Calculated properties

Within rev-vdW-DF2, the reaction CoCp2* → Co(cyclo[CCHCHCHCH])(Cp)* + H* on Co/Si-terminated CoSi(100) precovered with 2.6 N(CH3)2 per nm² (surface cell area 1.56 nm²) (remark: this method missed its lab check on clean surfaces' barriers; any barrier to entering the layer is left out) is found to have an ETS − E(gas-phase reactant) of -0.67 eV. the reaction Ir(C2H4)2(Cp)* → Ir(cyclo[CCHCHCHCH])(C2H4)2* + H* on Ir(111) precovered with 5.6 CO per nm² (surface cell area 1.61 nm²) was studied in rev-vdW-DF2 (remark: this method missed its lab check on clean surfaces' barriers; any barrier to entering the layer is left out), where its ETS − E(gas-phase reactant) equals -0.56 eV.